rhombohedral Sr4SnO6 [R-3c, No. 167] | HSE06 | theoretical band gap: 4.69 eV